Calculated properties

missing oxygen atom near the interface of o-HfO2(100) on a-SiO2, 3.0 Å into the orthorhombic HfO2 from interface 1, total charge 0, reaction: among the atoms of the O vacancy + H2, a step that breaks Hf-H and forms Hf-H and Hf-H; HISS (remark: one path at one site in one model; the start was held apart, and is no minimum; not checked against measurements); IS energy referenced to the separated reactants, neutral site and gas-phase H2: -0.47 eV